First-principles data

ordered Ta0.875Nb0.125C (R-3m, rhombohedral) by hybrid DFT (HSE06) => density of states within about 0.4 eV of the Fermi level 0.270 states/eV per atom
Si3GeSn2 (P3m1, trigonal), Sb-for-Sn substitution (site 1 of 4), 1 out of 12 by optPBE-vdW => density of states within about 0.4 eV of the Fermi level 0.217 states/eV per atom
ZrPtSe2Te2 (P3m1), neutral Te vacancy (site 4 of 4), 36-atom cell by DFT (r2SCAN) (remark: doubtful) => density of states within about 0.4 eV of the Fermi level 0.294 states/eV per atom
Ba2Pd3Ga4Sn (C222, orthorhombic), Al-for-Ga substitution (site 1 of 3), 1 out of 12 by DFT (PBEsol) => density of states within about 0.4 eV of the Fermi level 0.537 states/eV per atom
CaMg11Pd (P-1, triclinic) by DFT (r2SCAN) => density of states within about 0.4 eV of the Fermi level 0.465 states/eV per atom
MgLaAu4Zn2 (R-3m), neutral La vacancy, 32-atom cell by r²SCAN+SOC => density of states within about 0.4 eV of the Fermi level 0.384 states/eV per atom
CrNbCN (R3m, rhombohedral) by WC => density of states within about 0.4 eV of the Fermi level 0.380 states/eV per atom, spin polarisation near the Fermi level 4.52 %, largest spin moment on one atom 2.190 μB
RhAl3 (P4_2/mnm, tetragonal), Ir-for-Rh substitution, 1 out of 8 by DFT-LDA => density of states within about 0.4 eV of the Fermi level 0.222 states/eV per atom
TaW4S9Te (R3m) by rVV10 => density of states within about 0.4 eV of the Fermi level 0.175 states/eV per atom
LaZr4Se8 (R-3m, rhombohedral) by DFT (r2SCAN) => density of states within about 0.4 eV of the Fermi level 0.427 states/eV per atom
TaPd (P4/nmm), Ga substituting for Pd, 1 in 16 by DFT (r2SCAN) => density of states within about 0.4 eV of the Fermi level 0.631 states/eV per atom
rocksalt titanium carbide (Fm-3m, cubic), Pd-for-Ti substitution, 1 out of 16 by hybrid DFT (HSE06) => density of states within about 0.4 eV of the Fermi level 0.092 states/eV per atom
Ir7Rh (Fm-3m) by DFT (PBEsol) => density of states within about 0.4 eV of the Fermi level 0.994 states/eV per atom
BaZn3P3 (Pm-3n, cubic) by vdW-DF => density of states within about 0.4 eV of the Fermi level 0.180 states/eV per atom
ZrNiGe2 (P4/nmm), Hf substituting for Zr, 1 in 8 by hybrid DFT (HSE06) => density of states within about 0.4 eV of the Fermi level 0.450 states/eV per atom
CuZn2Al (I4/mmm, tetragonal), neutral vacancy on the Zn sublattice, 36-atom supercell by DFT (r2SCAN) => density of states within about 0.4 eV of the Fermi level 0.321 states/eV per atom
Mg3Y3Rh2Zn (P31m), neutral O interstitial, 27-atom cell by DFT (r2SCAN) => density of states within about 0.4 eV of the Fermi level 0.574 states/eV per atom
BaCaCoWO6 (F-43m) by WC => density of states within about 0.4 eV of the Fermi level 0.330 states/eV per atom, spin polarisation near the Fermi level -84.35 %, largest spin moment on one atom 2.568 μB
B2 CoFe, Os-for-Fe substitution, 1 out of 16 by DFT (r2SCAN) => density of states within about 0.4 eV of the Fermi level 0.472 states/eV per atom, spin polarisation near the Fermi level -35.66 %, net spin moment of the cell 75.9 μB, largest spin moment on one atom 3.122 μB
Au6Ag5Cu (Immm) by DFT (PBEsol) => density of states within about 0.4 eV of the Fermi level 0.266 states/eV per atom
LaTi7Ni4 (Imm2, orthorhombic), two solute atoms far from each other by HISS => density of states within about 0.4 eV of the Fermi level 0.798 states/eV per atom
MnMo11Ru4C8N8 (P3m1) by SCAN+rVV10 => density of states within about 0.4 eV of the Fermi level 0.525 states/eV per atom
Cr4VTe8 (P-3m1), Cd substituting for Cr (8-fold site), 1 in 8 by hybrid DFT (HSE06) => density of states within about 0.4 eV of the Fermi level 0.283 states/eV per atom, spin polarisation near the Fermi level 30.54 %, net spin moment of the cell 24.01 μB, largest spin moment on one atom 3.498 μB
2H-NbSe2 (P63/mmc), I substituting for Se, 1 in 16 by rVV10 (remark: doubtful: the cells may differ in a second way, such as a distortion that only some of them made, so their differences needn't come from the stated change) => density of states within about 0.4 eV of the Fermi level 0.644 states/eV per atom
Au3In4Bi3 (P3m1), Zn substituting for Au (next to 3 Au and 4 In), 1 in 9 by r²SCAN+D3(BJ)-ATM => density of states within about 0.4 eV of the Fermi level 0.374 states/eV per atom
NbMo3S3Se5 (Cm), Cl substituting for S (next to 2 Mo and 1 Nb), 1 in 6 by rVV10 (remark: doubtful: it relaxed to a cell whose proportions differ from the given one's by over 8%) => density of states within about 0.4 eV of the Fermi level 0.243 states/eV per atom
Sc2Co3Ga (P63/mmc) by DFT (PBEsol) (remark: doubtful: it relaxed to a cell whose proportions differ from the given one's by over 8%) => density of states within about 0.4 eV of the Fermi level 1.214 states/eV per atom, spin polarisation near the Fermi level -8.43 %, shear modulus (Hill average) 61.69 GPa, Young's modulus (Hill average) 162.8 GPa, elastic constant C11 267.6 GPa, elastic constant C12 96.51 GPa
Nb2WMo4 (Fmm2, orthorhombic), Ta-for-Nb substitution (next to 2 Mo, 4 Nb and 2 W), 25% Ta substitution by TM => density of states within about 0.4 eV of the Fermi level 0.594 states/eV per atom
ScFeSi (P4/nmm, tetragonal), Cu-for-Fe substitution, 1 out of 8 by DFT (PBEsol) => density of states within about 0.4 eV of the Fermi level 0.865 states/eV per atom
TaWCr4 (F-43m) by hybrid DFT (HSE06) => density of states within about 0.4 eV of the Fermi level 0.859 states/eV per atom
SrPt4Ge2 (P4_2/mnm, tetragonal), neutral vacancy on the Sr sublattice, 28-atom supercell by TM => density of states within about 0.4 eV of the Fermi level 0.395 states/eV per atom
Ba2Sc2Sb2P (I4/mmm), neutral P-on-Sb antisite, 35-atom cell by hybrid DFT (HSE06) => density of states within about 0.4 eV of the Fermi level 0.657 states/eV per atom